Formula; Symmetry; System; Theory; Remark; Result
cubic Y2O3; Ia-3; N on O's site next to Si on Y's site, charge +3, C1 symmetry, local vibrational mode: the 3rd highest of 5; r2SCAN meta-GGA; its lab check passed, but had no case like this; "harmonic vibrational wavenumber 863 1/cm; ν̃_harm (¹⁴N → ¹⁵N at the defect's N) 862 1/cm; ω_harm (defect ²⁸Si → ³⁰Si) 851 1/cm; ¹⁸O-labelled mode wavenumber in the harmonic approximation (label replacing one ¹⁶O at 1.66 Å from the Si of the defect) 851 1/cm"
OH-terminated m-ZrO2(-111) (4.5 bridging OH nm⁻²); -; "Zr atom (in C7H10NZr; bonded to N and 6 C, and to 2 O of the surface) of the adsorbed product of the step O-Zr(C5H5)(NMe2)2* → O-Zr(C5H5)(NMeCH2)* + HNMe2 (earlier: ZrCp(NMe2)3 binds at O-H and loses NMe2 as HNMe2), adsorption density 0.75 nm⁻²"; PBEsol ΔSCF on r²SCAN+rVV10 geometries; "its lab check passed, but had no case like this; its calibration, in a metal, may not carry over; the product may have lower forms; less sure for a transition metal in a compound"; binding energy Eb of the zirconium 3d5/2 level with respect to the vacuum level of the surface without adsorbates (calibrated to one measured line) 184.72 eV
the reaction AlH2I* → AlHI* + H* on Al-terminated D023-ZrAl3(110); -; -; rev-vdW-DF2; -; "Al-H bond length in the transition state (breaking bond) 3.01 Å; imaginary frequency of the transition state (magnitude, rigid slab) 286 1/cm; transition-state net Bader charge of the adsorbate -1.39 e; zero-point vibrational energy correction to the forward reaction barrier -0.06 eV"
amorphous InGaZnO4 cooled from the melt at 3 K/ps; -; "Ga atom (with a share of the trapped electrons; neighbours O at 1.85, 1.93 and 2.03 Å; nearest metal Ga at 2.54 Å; 1.59 Å from the defect) at an O vacancy with one H 2.2 Å away (charge -1; as H on metal; the missing O was bonded to 2 Ga and 1 Zn; the metals nearest to the vacant site are Ga at 1.6 Å, Ga at 1.6 Å, Zn at 2.1 Å, Ga at 3.2 Å and Zn at 3.4 Å)"; LAK ΔSCF on r²SCAN geometries; "not checked against measurements; a learned potential made the glass; metals trap two of the electrons, and in HSE06 such forms are almost never as stable as charge +1; without the cell's charged background, about 0.2 eV higher per unit of positive charge"; Ga 2p BE shift vs. mean Ga BE of the defect-free film -0.20 eV
amorphous In-Zn oxide (In:Zn = 1:3); -; "O atom (bonded to 1 In and 3 Zn; 3.47 Å from the defect) at an O vacancy (charge +2; the missing O was bonded to 4 Zn; nearest metals Zn at 1.5 Å, Zn at 1.9 Å, Zn at 2.8 Å, Zn at 2.9 Å and Zn at 3.0 Å)"; HSE06 on r²SCAN geometries; "such values missed their lab check; a learned potential made the glass; includes a lasting rearrangement of the glass"; ¹⁷O QCC (C_Q) 1.65 MHz
a-SiO2 surface with an areal OH density of 4.1 × 10¹⁴ cm⁻²; -; reaction O-H* + Si3H8 → O-SiH2(SiH3)* + SiH4 (first ligand exchange), simulation cell of area 1.45 nm²; HSE06-D3(BJ)//r²SCAN+rVV10 with a ωB97M-V cluster correction; "not checked against measurements; one patch of a glass that a learned potential made"; "reactant adsorption energy (negative if bound) -0.83 eV; energy of the separated products relative to the separated reactants -1.33 eV; reaction energy from isolated reactants to adsorbed products (before desorption) -1.51 eV; ΔE_des (gaseous product) 0.18 eV"
indium zinc oxide (amorphous, 1 In per 5 Zn); -; O atom (bonded to 4 Zn at 1.96 to 2.04 Å) (the higher in coupling of 2 such), quenched structure 5, no defects; r2SCAN meta-GGA; "such values missed their lab check; a learned potential made the glass"; "¹⁷O QCC (C_Q) -2.54 MHz; EFG asymmetry parameter η 0.63"
GaN; -; Sr on the Ga site (Sr_{Ga}), charge 0, spin 1/2, about Cs symmetry, nucleus: Ga with 4 N at 1.93 to 1.95 Å, 4.61 Å from the atom with the most spin, mean of 2 alike; r²SCAN on HSE06 geometries; -; "nuclear quadrupole coupling constant (NQCC) of gallium-69 -4.78 MHz; Voronoi spin population of the atom 0.004 electrons"
GeO2 with an amorphous structure; -; reaction Ge-O + HBr → Ge-Br + H-O of one molecule with one Ge-O bond, one typical bond, r = 1.74 Å, θ(Ge–O–Ge) = 127°, nearest neighbors of attacked Ge: 4 O, of leaving O: 2 Ge; transition-state theory on r²SCAN+rVV10; "not checked against measurements; a learned potential made the glass; may be several orders of magnitude too high; rough, as the saddle's unstable mode wasn't resolved; the attacked bond doesn't fully break; a higher saddle may lie on the way; no tunnelling or back reaction"; "log10 rate coefficient (s⁻¹, molecule already at the bond, 25 °C) -9.0; log₁₀ k_eff (effective rate per bond in s⁻¹, equilibrium with 1 bar gas, 25 °C) -9.1"
cubic AuAl2; #225; vacancy-mediated migration of Zn, on the Al sublattice, in a pair with one Al vacancy; r2SCAN meta-GGA; -; "Bader charge of Zn in the lowest-energy configuration 0.42 e; Zn magnetic moment in the lowest-energy configuration 0 μ_B; defect-induced volume change upon relaxation, lowest-energy state -2.5 Å^3; minimum Zn-Au distance in the ground state 2.62 Å; minimum Zn-Al distance in the ground state 2.94 Å"
amorphous indium gallium zinc oxide with an atomic ratio of In:Ga:Zn = 3:2:1; -; "O atom (neighbours Ga at 1.92 Å (which has 4 O), Ga at 1.96 Å (4 O), Ga at 1.97 Å (4 O), In at 2.45 Å (6 O); 2.22 Å from the defect) at an O vacancy (charge +2; the missing O was bonded to 1 In and 2 Ga; nearest metals Ga at 1.9 Å, Ga at 2.1 Å, In at 2.1 Å, In at 3.3 Å and Ga at 3.5 Å)"; r2SCAN meta-GGA; "such values missed their lab check; a learned potential made the glass; includes a lasting rearrangement of the glass"; "¹⁷O QCC (C_Q) 2.97 MHz; EFG asymmetry parameter η 0.16"
bare Pd(111) slab; -; "C atom (bonded to 3 H and N; one of 8 alike) of intact adsorbed Hf(NMe2)4, adsorption density 0.95 nm⁻²"; r²SCAN ΔSCF on r²SCAN+rVV10 geometries; its lab check passed, but had no case like this; C 1s core-level binding energy relative to EF (calibrated against one experimental peak) 284.80 eV
indium gallium oxide (amorphous, 1 In per 5 Ga); -; "Ga atom (bonded to 5 O; 3.78 Å from the defect) at an O vacancy holding one H (charge -1; as H on metal; the missing O was bonded to 3 Ga; nearest metals Ga at 1.8 Å, Ga at 1.8 Å, Ga at 2.6 Å, Ga at 3.4 Å and Ga at 3.5 Å)"; LAK on r²SCAN geometries; "such values missed their lab check; a learned potential made the glass; metals trap two of the electrons, and in HSE06 such forms are almost never as stable as charge +1; includes a lasting rearrangement of the glass"; ⁷¹Ga quadrupole coupling constant (C_Q) -16.8 MHz
alpha-Al2O3; #167; O-site vacancy paired with C on the O site (V_{O}–C_{O}), μ_tot(q = +2) = 0 μB, μ_tot(q = +1) = 1 μB, q = +2 in a metastable atomic configuration; r²SCAN + one-dimensional multiphonon theory with HSE06 coupling; "a lower electronic state was found; the carrier changes its orbital on the way; one vibration describes it poorly; such values missed their lab check badly, and real capture can be far faster"; hole trapping cross-section at 300 K, direct multiphonon mechanism, trap charge +1 before capture 5.2e-21 cm²
Al dissolved interstitially in a-Si:H with 10% H; -; q = +1, mean over supercells; HSE06 on r²SCAN geometries; "not checked against measurements; a learned potential made the glass; a saddle is unconfirmed; may be too low, as a lower state was found; a lower path may be missing"; migration energy barrier to a distance of 10 Å, referenced to the lowest site 1.86 eV
thermal ALD of Pt on Pt(111) using Pt(CH3)2(CO)2 and H2O2; -; doses: 10 Pa for 2 s then 100 Pa for 10 s, with 5 s purges; a mean-field microkinetic model on rev-vdW-DF2 (worse than guessing on published processes); "this model missed its lab check; the model has no sink for the precursor's carbon, so any that stays limits growth; saturation is unsure, as dense layers rebuild the surface; self-limited growth"; "net growth per cycle (GPC) of Pt at 200 °C 8.1 atoms/nm²; net growth per cycle (GPC) of Pt at 300 °C 6.0 atoms/nm²; net growth per cycle (GPC) of Pt at 400 °C 5.1 atoms/nm²"
amorphous In-Ga-Zn oxide (In:Ga:Zn = 5:1:3); -; O atom (bonded to 3 In and 1 Zn at 2.00 to 2.23 Å), defect-free, quenched sample 6; HSE06 on r²SCAN geometries; "such values missed their lab check; a learned potential made the glass; the sign means little, as η is near 1"; ¹⁷O QCC (C_Q) 1.57 MHz
Mn-doped SiGe (F-43m, 7.3×10²⁰ cm⁻³, 3.12% of Si sites substituted); -; ordered alloy, periodically repeated neutral dopants, lattice constants fixed at the undoped r2SCAN values, no SOC; r2SCAN meta-GGA; "not checked against measurements; its carriers are neither clearly free nor bound; the valence band edge is ill-defined"; "E − E_VBM of the second-lowest minority-spin Mn d level in the conduction band, band average 2.77 eV; energy of the bottom of the second-lowest minority-spin manganese d level in the conduction band above the valence-band maximum 2.66 eV; upper edge of the second-lowest minority-spin Mn d level in the conduction band relative to the VBM 2.91 eV; filling of the second minority-spin Mn d level counted up from the lowest, in the conduction band 0.0 %; fraction on Mn of the second-lowest minority-spin Mn d level in the conduction band 36 %"
amorphous indium gallium zinc oxide with an atomic ratio of In:Ga:Zn = 2:1:2; -; "Zn atom (bonded to 4 O; 4.00 Å from the defect) at interstitial H (charge -1; as H on metal; nearest metals Zn at 1.6 Å, In at 1.9 Å, Ga at 3.4 Å, Zn at 3.5 Å and Zn at 3.5 Å)"; HSE06 on r²SCAN geometries; "such values missed their lab check; a learned potential made the glass; usually not the lowest form at this charge"; ⁶⁷Zn quadrupole coupling constant (C_Q) -18.0 MHz
reaction AlH(acac)* → AlH* + acac* on Al-terminated Ni2Al3(10-11); -; acac: acetylacetonate; rev-vdW-DF2; -; "Al-O bond length in the transition state (breaking bond) 2.00 Å; imaginary frequency of the transition state (magnitude, rigid slab) 100 1/cm; transition-state net Bader charge of the adsorbate -2.07 e; zero-point vibrational energy correction to the forward reaction barrier -0.05 eV"
amorphous-state HfOF2; -; reaction Hf* + F* + C2H6(g) → Hf(C2H5)* + HF(g) at a top Hf atom (originally bonded to 6 F), cell area 1.39 nm²; rev-vdW-DF2//r²SCAN+rVV10; "not checked against measurements; a state may be metastable; one site of one small amorphous model"; ligand uptake energy (negative = exothermic) 2.36 eV
polar orthorhombic (Pca21) ZrO2 with La on 6.25% of the cation sites and Mo on 3.12% of the cation sites; -; stress-free, one quasi-random Zr29La2MoO64 cell, uniform polarization reversal through the tetragonal structure; r²SCAN+rVV10; -; "mean anion displacement relative to the cations 0.552 Å; path-averaged effective charge of an anion -1.97 e"
the reaction Ru(Me-amd)2(CO)2(g) + chd(g) → Ru(s) + cyclo[CH2CH2CH2CH2CHCH](g) + 2 CH3NC(CH3)NCH2(g) + 2 CO(g); -; Me-amd: N,N'-dimethylacetamidinate, chd: 1,3-cyclohexadiene; optB88-vdW//rev-vdW-DF2; this method missed its lab check, putting depositions too far uphill; "reaction energy (electronic) 3.35 eV; thermodynamic driving force as ΔG of reaction at 200 °C, each gas at 1 bar 0.98 eV; thermodynamic driving force as ΔG of reaction at 300 °C, each gas at 1 bar 0.54 eV; thermodynamic driving force as ΔG of reaction at 400 °C, each gas at 1 bar 0.10 eV"
tetragonal TiAl3; #139; vacancy-mediated migration of Nb, initial configuration Nb on Al site plus V(Al), ground-state pair has Nb shifted to the Ti site; RPBE on r²SCAN geometries; the same calculation in r2SCAN missed its lab check; Ea for diffusion at constant cv 0.97 eV